First-principles data

compound  space group  system  theory  remark  surface formation energy [J m-2]
hexagonal Cu2 V1  P6/mmm  (11-20) face, thickness t = 8.3 Å  MACE-MPA-0 (machine-learned potential)  -  1.51
AgAlS2  Pna21  (100) surface, 9.9 Å film  OFR2  doubtful: it includes the strain energy of another functional's geometry  0.53
W5Mo  C2/m  (100) surface, 14.2 Å film  EAM (force field)  -  3.08
RuPtP  F-43m  (110) surface, 15.7 Å film  HSE  doubtful: it includes the strain energy of another functional's geometry  1.85
SrLaIr2Ge4  Amm2  (010) surface, 11.0 Å film  r²SCAN  -  1.20
CoAg3Cu2  P3m1  (11-20) surface, 5.4 Å film  HSE  doubtful: it includes the strain energy of another functional's geometry  1.03
monoclinic Nb5 V1  C2/m  (1 0 0) face, thickness t = 4.8 Å  r²SCAN  -  2.25
monoclinic C1 Cl1 O2 Pb1  C2/m  (1 1 0) face, thickness t = 8.3 Å  BLYP  doubtful: it includes the strain energy of another functional's geometry  0.04
YPd2Ge2  I4/mmm  (100) surface, 8.4 Å film  HSE  doubtful: it includes the strain energy of another functional's geometry  1.40
monoclinic Bi2 O2 Sr2 Te3  C2/m  (0 1 0) face, thickness t = 8.5 Å  GGA-PBEsol  -  0.53
CuBiS2  Fdd2  (100) surface, 3.8 Å film  r²SCAN  -  0.14
monoclinic S5 Sc5 Se1  C2/m  (1 0 0) face, thickness t = 5.5 Å  PET-OMAD-S (machine-learned potential)  -  1.67